Simulation summary

formula; space group; system; theory; 50% thermal conductivity accumulation frequency at 100 nm grain size [cm-1]; 90% thermal conductivity accumulation frequency at 100 nm grain size [cm-1]
HoLiO2; #14; at 600 K; r2SCAN; 66; 304
Ho3NdS6; #11; at 300 K; r2SCAN; 58; 113
FO4PZr; #15; at 300 K; r2SCAN; 72; 285
BiO8Pt3; #186; at 600 K; r2SCAN; 65; 200
Ni2O4Pd; #65; at 600 K; r2SCAN+U; 123; 413
I2Te2Th; #12; at 300 K; r2SCAN+rVV10; 24; 77
BiBrMnS2; #12; at 300 K; r2SCAN; 43; 147
AgAl2CuTe4; #82; at 300 K; r2SCAN+rVV10; 45; 100
LaO6RuSr2; #14; at 300 K; r2SCAN; 62; 180
Sc2OSe2; C2/m; at 600 K; r2SCAN; 77; 211
LaAuOS; Cmme; at 600 K; r2SCAN; 65; 348
O5Pd2Y2; #84; at 600 K; r2SCAN; 69; 308
BiNiO3; R3; at 600 K; r2SCAN+U; 53; 125
Ca3Cr3N5; P-1; at 600 K; r2SCAN; 64; 217
LaOBr; P4/nmm; at 300 K; r2SCAN; 71; 339
F6MgNiZn; #163; at 300 K; r2SCAN+U; 86; 222
AsAuSi; #5; at 600 K; r2SCAN; 58; 99
coesite (O2Si); -; at 300 K; r2SCAN; 123; 404
Ga2SeTe2; #9; at 600 K; r2SCAN+rVV10; 33; 82
norrishite (KLiMn2O12Si4); -; at 300 K; r2SCAN+U; 144; 335
La4N2Te3; #12; at 600 K; r2SCAN+rVV10; 52; 380
AsCoS; #198; at 300 K; r2SCAN; 124; 211
TlBiP2S6; P21; at 300 K; r2SCAN; 20; 83
In3S6Y; #11; at 600 K; r2SCAN; 45; 146